Formula  Symmetry  System  Theory  Remark  Result
a-SiOCN containing 11 at.% H (Si40O40N18C10H14 cell)  -  one CO molecule, at one cell's bottleneck, in a ring of 9 Si, 3 C, 3 N and 3 O atoms, centred 2.23 Å from the nearest atom of the undisturbed glass, closest contact O to H 2.38 Å, at the transition state  r²SCAN+rVV10  the glass is a bond-switching model; for the intact gas, which may also react with the glass; the barrier is only a lower bound for its path  net Bader charge on the molecule -0.03 e; intramolecular bond distance 1.136 angstrom; greatest distance moved by any atom of the glass 0.20 angstrom; strain energy E_strain of the host glass 0.20 eV
C  Fd-3m  Cl on C's site, charge 0, spin 3/2, about C2v symmetry, nucleus: C with 3 C at 1.47 to 1.51 Å and 1 Cl at 1.73 Å, 3.03 Å from the atom with the most spin, mean of 2 alike  r²SCAN on HSE06 geometries  the ground state is unsure  spin density integrated over the atom's Voronoi cell 0.291 electrons